Simulation summary

reaction SiHBr2* → SiHBr* + Br* on Si-terminated ZrSi2(021) (axes c < a < b) | RPBE//rev-vdW-DF2 (remark: not checked against measurements) | surface reaction energy ΔE, each adsorbate in its own cell -0.67 eV
amorphous SiBCN with 8% H (modelled as Si28B24N54C8H10), reaction Si-C + NH3 → Si-NH2 + H-C of one molecule with one Si-C bond, at one 1.93 Å bond picked for a low transition state, with the attacked Si bonded to 3 N and 1 C, and the leaving C to 2 B and 2 Si at angles of 95°, 112° and 129° to the bond | r2SCAN on r2SCAN+rVV10 geometries (remark: the same calculation in r2SCAN+rVV10 missed its lab check on reaction energies; the glass is a bond-switching model; this glass's gap and easiest reactions may be those of defects) | Δ<sub>r</sub>E relative to the infinitely separated molecule and glass, negative if exoergic -0.35 eV
surface step CH<sub>3</sub>* + O* → CH<sub>2</sub>* + OH* on the (321) face of molybdenum | rev-vdW-DF2 (remark: not checked against measurements) | surface reaction energy ΔE, each adsorbate in its own cell 0.70 eV
formation of MoO<sub>2</sub>(NH)* and HCl* from MoO<sub>2</sub>(HCl)(NH)* on the Mo/N-terminated (001) facet of β-phase Mo<sub>2</sub>N | RPBE//rev-vdW-DF2 (remark: this method puts whole depositions too far uphill) | surface reaction energy ΔE, each adsorbate in its own cell 0.07 eV
the reaction SiH3SiH* → SiH3* + SiH* on Ni-terminated δ-Ni2Si(100) (axes b < a < c) | r2SCAN+rVV10//rev-vdW-DF2 (remark: not checked against measurements) | surface reaction energy ΔE, each adsorbate in its own cell -0.58 eV
reaction Ru(dmpd)2* + H* → Ru(dmpd)* + Hdmpd* on Ru(0001), Hdmpd: 2,4-dimethyl-1,3-pentadiene, dmpd: 2,4-dimethylpentadienyl | optB88-vdW//rev-vdW-DF2 (remark: this method puts whole depositions too far uphill) | surface reaction energy ΔE, each adsorbate in its own cell -2.62 eV
dissociation of adsorbed CNH<sub>2</sub> into adsorbed CNH and H on the Hf/N-terminated HfN(100) surface | optB88-vdW//rev-vdW-DF2 (remark: not checked against measurements; the program warned about an electronic state) | surface reaction energy ΔE, each adsorbate in its own cell -1.08 eV
reaction Al(CH<sub>3</sub>)<sub>2</sub>Cl* + IrF<sub>6</sub>* → Al(CH<sub>3</sub>)<sub>2</sub>ClF* + IrF<sub>5</sub>* on the Al/Ir-terminated IrAl(110) surface | r2SCAN+rVV10//rev-vdW-DF2 (remark: this method puts whole depositions too far uphill; the surface itself rearranges) | surface reaction energy ΔE, each adsorbate in its own cell -2.45 eV
formation of adsorbed 1,5-cyclooctadiene and O* from cyclo[CH(O)CH<sub>2</sub>CH<sub>2</sub>CHCHCH<sub>2</sub>CH<sub>2</sub>CH]* on Cu(111), cod: 1,5-cyclooctadiene | RPBE//rev-vdW-DF2 (remark: not checked against measurements) | surface reaction energy ΔE, each adsorbate in its own cell -0.04 eV
reaction AlCpCl* → AlCl* + (Cp)* on Al-terminated γ-TiAl(110) | RPBE//rev-vdW-DF2 (remark: this method puts whole depositions too far uphill) | surface reaction energy ΔE, each adsorbate in its own cell 0.15 eV
reaction C5H6* → C5H5* + H* on the W(110) surface | optB88-vdW//rev-vdW-DF2 (remark: not checked against measurements) | surface reaction energy ΔE, each adsorbate in its own cell -0.55 eV
dissociation of adsorbed CH<sub>2</sub>CCHC into adsorbed CH<sub>2</sub>CCC and H on the Ni/Si-terminated NiSi(111) surface | RPBE//rev-vdW-DF2 (remark: not checked against measurements) | surface reaction energy ΔE, each adsorbate in its own cell -0.08 eV
decomposition of adsorbed IrH to adsorbed atomic Ir and H on silicon-terminated IrSi(011) (b < a < c axis convention) | optB88-vdW//rev-vdW-DF2 (remark: this method puts whole depositions too far uphill) | surface reaction energy ΔE, each adsorbate in its own cell 0.22 eV
reaction Si<sub>3</sub>H<sub>8</sub>* + Cl* → SiH<sub>3</sub>SiH<sub>2</sub>SiH<sub>2</sub>* + HCl* on Si-terminated NiSi<sub>2</sub>(111) | optB88-vdW//rev-vdW-DF2 (remark: not checked against measurements) | surface reaction energy ΔE, each adsorbate in its own cell 0.74 eV
reaction Rh(C2H4)2(Cp)* → Rh(C2H4)(Cp)* + C2H4* on Al/Rh-terminated RhAl(110) | rev-vdW-DF2 (remark: this method puts whole depositions too far uphill) | surface reaction energy ΔE, each adsorbate in its own cell -1.56 eV
organosilicate glass (SiCOH) with CH2 as a quarter of its bridges (modelled as Si32C16O48H32), reaction Si-O + H2 → Si-H + H-O of one molecule with one Si-O bond, at one 1.63 Å bond picked for a low transition state, with the attacked Si bonded to 3 O and 1 C, and the leaving O to 2 Si at an angle of 138° to the bond | rev-vdW-DF2 on r2SCAN+rVV10 geometries (remark: the same calculation in r2SCAN+rVV10 missed its lab check on reaction energies; the glass is a bond-switching model) | Δ<sub>r</sub>E relative to the infinitely separated molecule and glass, negative if exoergic 1.09 eV
SiH<sub>2</sub>F<sub>2</sub>* → SiHF<sub>2</sub>* + H* on Ir(211) | optB88-vdW//rev-vdW-DF2 (remark: not checked against measurements) | surface reaction energy ΔE, each adsorbate in its own cell -1.75 eV
reaction NH2* + NH* → NH3* + N* on N-terminated ε-TaN(10-11) | RPBE//rev-vdW-DF2 (remark: not checked against measurements) | surface reaction energy ΔE, each adsorbate in its own cell 1.02 eV
Si<sub>0.5</sub>Ge<sub>0.5</sub>(100)-(2×1) slab with every dimer atom bonded to a single Cl, etch step (*Ge)GeCl3 → *GeCl + GeCl2(g) (GeCl2 leaving; once the site has reacted with 2 Cl2), one Ge at the site starts with bonds of 2.17, 2.17 and 2.18 Å to Cl and 2.57 Å to another Ge, simulation cell of 1.22 nm² | rev-vdW-DF2//r2SCAN+rVV10 (remark: not checked against measurements; includes the strain of a crowded layer; one random arrangement of the alloy) | energy change of the surface reaction up to the adsorbed products, without desorption -0.48 eV
hydroxylated monoclinic ZrO2(-111), with 4.5 bridging OH per nm², reaction O-H* + HfCl4 → O-HfCl3* + HCl at a full inhibitor layer of butanal (bound by butanal + H* → C4H9O*; 3.0 per nm²), less one molecule per cell,, 1.33 nm² cell | optB88-vdW//r2SCAN+rVV10 (remark: not checked against measurements) | reaction energy to the fully separated products, referenced to the separated reactants -1.39 eV
α-cristobalite SiO<sub>2</sub>(101) terminated by 4.9 non-geminal single silanol groups per nm², reaction O-Hf(C5H5)(NMe2)2* + OH → O-Hf(C5H5)(NMe2)(OH)* + NMe2 (ligand's substitution by a radical; following O-H* + HfCp(NMe2)3 → O-Hf(C5H5)(NMe2)2* + HNMe2; the grafted Hf is bonded to one O of the surface), lateral cell area of 1.63 nm² | r2SCAN+rVV10 (remark: not checked against measurements) | reaction energy with both reactants and products at infinite separation -1.76 eV
fluorinated anatase TiO2(001), with 4.7 terminal F per nm², etch step *TiF + *O + HF(g) + H2O(g) → *TiF-F + *O-H + H2O(g) (HF splitting its H-F bond over TiF and O, with H2O as the proton's relay), A = 1.28 nm² per surface cell | RPBE//r2SCAN+rVV10 (remark: not checked against measurements) | energy of the separated products relative to the separated reactants -0.31 eV | reaction energy to the adsorbed products, referenced to the separated reactants, excluding desorption -0.62 eV | energy of the desorbed gaseous product relative to its adsorbed state 0.31 eV
Si(100)-(2×1), with one H on each dimer atom, etch step H(g) → H (on its neighbour Si), with the surface's Si-Si parted (the first reaction of H• near the Si-Si back bond of (*Si)2(*SiH)SiH), 1.18 nm² cell | HSE06-D3(BJ)//r2SCAN+rVV10 with a CCSD(T) cluster correction (remark: not checked against measurements) | reaction energy relative to the separated reactants -0.90 eV
amorphous Ta<sub>2</sub>O<sub>5</sub> surface with an OH density of 4.7 nm⁻², reaction HfCp(NMe2)3 → Hf(C5H5)(NMe2)2* + NMe2* (HfCp(NMe2)3 = (cyclopentadienyl)tris(dimethylamido)hafnium), slab cell with a surface area of 1.27 nm² | HSE06-D3(BJ)//r2SCAN+rVV10 (remark: not checked against measurements; one patch of a glass that a learned potential made; the slab has a lower form) | adsorbed-product state energy with respect to the isolated reactants -2.19 eV
amorphous Si<sub>3</sub>N<sub>4</sub>, surface groups: 4.3 NH<sub>2</sub>/nm² + 4.3 NH/nm², reaction tBuCOOH → O2CtBu* + H* (by O-H scission, opening one of the surface's Si-N bonds; tBuCOOH = pivalic acid), slab cell with a surface area of 1.16 nm² | rev-vdW-DF2//r2SCAN+rVV10 (remark: not checked against measurements; its edge-sharing tetrahedra may be unusually reactive; one patch of a glass that a learned potential made; the slab has a lower form) | adsorbed-product state energy with respect to the isolated reactants -1.25 eV
H atom transfer from adsorbed CH<sub>3</sub>CH(CH<sub>3</sub>)CH<sub>3</sub> to the Al-terminated θ-CuAl<sub>2</sub>(001) surface, leaving CH<sub>3</sub>CH(CH<sub>2</sub>)CH<sub>3</sub>* | optB88-vdW//rev-vdW-DF2 (remark: not checked against measurements) | surface reaction energy ΔE, each adsorbate in its own cell 0.26 eV
clean platinum (111) surface, reaction RuO4 → RuO3* + O*, slab cell with a surface area of 1.07 nm² | rev-vdW-DF2//r2SCAN+rVV10 (remark: not checked against measurements; its electronic state is in doubt) | adsorbed-product state energy with respect to the isolated reactants -1.63 eV
bare TiN(100), reaction [CH3O]* + Hf(NMe2)4 → NMe2* + [CH3O]Hf(NMe2)3 (Hf(NMe2)4 = tetrakis(dimethylamido)hafnium) at a full inhibitor layer of trimethoxy(propyl)silane (bound by Si(nPr)(OMe)3 → SiC5H13O2* + CH3O*; 1.7 per nm²), less one molecule per cell,, 1.78 nm² cell | r2SCAN+rVV10 (remark: not checked against measurements; in the adsorbed product the ligand only bridges to the surface) | adsorbed-product state energy with respect to the isolated reactants -1.32 eV
dissociation of adsorbed RuCl(CO)<sub>3</sub> into adsorbed Ru(CO)<sub>3</sub> and adsorbed Cl on the Ru/Si-terminated (110) surface of CsCl-type RuSi | rev-vdW-DF2 (remark: this method puts whole depositions too far uphill) | surface reaction energy ΔE, each adsorbate in its own cell 0.06 eV
SiH<sub>2</sub>Cl(ads) → SiH<sub>2</sub>(ads) + Cl(ads) on Si-terminated C54-phase TiSi<sub>2</sub>(111) | rev-vdW-DF2 (remark: not checked against measurements) | surface reaction energy ΔE, each adsorbate in its own cell 0.00 eV
amorphous Al<sub>2</sub>O<sub>3</sub> surface with an OH density of 7.2 nm⁻², reaction [C4H4N]* + MoCl5 → Cl* + [C4H4N]MoCl4 at a full inhibitor layer of pyrrole (bound by pyrrole + OH* → C4H4N* + H2O; 2.7 per nm²), slab cell with a surface area of 1.11 nm² | r2SCAN+rVV10 (remark: not checked against measurements; one patch of a glass that a learned potential made; the slab has a lower form) | adsorbed-product state energy with respect to the isolated reactants -0.03 eV | reaction energy to the fully separated products, referenced to the separated reactants 0.17 eV
CH<sub>3</sub>NH<sub>2</sub>* → CH<sub>3</sub>NH* + H* on Co(0001) | rev-vdW-DF2 (remark: not checked against measurements) | surface reaction energy ΔE, each adsorbate in its own cell -0.05 eV